Q: What does r2SCAN on r2SCAN+rVV10 geometries give for Gd dopant on the Zr site at the 180° (010) domain wall in orthorhombic Pca2_1 ZrO$_2$ (with the tetragonal pattern reversed and the polar layers in register, which is locally Pbca, charge -1, defect at (0, 0, 0) of the non-polar parent's cell, one defect per 54 Å² of wall, wall moving with oxygen crossing the cation plane) (remark: not checked against measurements; uncorrected for its images' field, which can attract the wall)?
A: The E$_b$ (wall step through the defect, easier direction) is 0.757 eV, the energy barrier for the domain wall to step through the defect in the harder direction is 0.795 eV, the overall energy barrier for the domain wall to pass the defect, easier direction is 0.757 eV and the E$_a$ for domain-wall motion past the defect (overall, hard direction) is 0.795 eV.